First-principles data

Formula; Space group; Case; Method; Remark; Result
Sc₂InN; Cmcm; -; BLYP; doubtful: it includes the strain energy of another functional's geometry; formation energy -1.1 eV/atom
(110)-oriented TaPt surface; P4/mmm; 13.8 Å film; BEEF-vdW; -; density of states N(E) averaged over approximately EF ± 0.2 eV 0.827 states/eV per atom
Fe₂Pd₂NiPt₅; P1; -; DFT (PBEsol); -; formation energy -0.1 eV/atom
Nb10Ge7; P-31m; -; MACE-MPA-0 (machine-learned potential); -; formation energy -0.5 eV/atom